| Formula | Symmetry | Method | Result |
|---|---|---|---|
| BiCZr3 | Cmcm, #63 | r²SCAN | reflectance at a wavelength of 450 nm 40 %; reflectance at a wavelength of 550 nm 43 %; reflectance at a wavelength of 633 nm 48 %; reflectance at a wavelength of 650 nm 48 % |
| MoZr3 | P4/mmm, #123 | r²SCAN | CIE L* 78; CIELAB a* (+ red, − green) 2; b* 4; CIELAB chroma 4 |
| MgSc4S5 | I4/m | r²SCAN | mean atoms-in-molecules (AIM) charge on Mg 1.71 e; mean atoms-in-molecules (AIM) charge on Sc 1.63 e; mean atoms-in-molecules (AIM) charge on S -1.65 e |
| AgCl5Mn | Cc, #9 | r2SCAN+U+rVV10 | mean atoms-in-molecules (AIM) charge on Ag 0.85 e; mean atoms-in-molecules (AIM) charge on Mn 1.59 e; mean atoms-in-molecules (AIM) charge on Cl -0.49 e |
| AsCu4P2Sr | P4/mmm, #123 | r²SCAN | magnitude of the Cu quadrupole coupling constant 2.27 MHz; highest Cu NQR frequency 1.16 MHz; Vzz at the P nucleus 8.89 ×10²¹ V/m²; electric field gradient asymmetry η at the phosphorus nucleus 0.00 |
| Ca3Ni6P5 | Pmmn, #59 | r²SCAN | plasma energy ħω_p 2.91 eV; rms band velocity at the Fermi level 2.74 ×10⁵ m/s; figure of merit ρ0λ 17.5 ×10⁻¹⁶ Ω m²; minimum unscreened plasma frequency 2.00 eV; ωp,max 3.95 eV; ρλ along the most favorable axis 10.2 ×10⁻¹⁶ Ω m² |
| Tl2Y2ZrSe6 | C2/m | r2SCAN+rVV10 | conduction-band effective mass 0.81 m0 |
| CGe6Sc10 | P-31m, #162 | r²SCAN | shear modulus 71.7 GPa; tensile modulus 171 GPa; Poisson's ratio ν 0.19; mass density 4.60 g/cc; bulk modulus 89.4 GPa; universal elastic anisotropy (AU) 0.18 |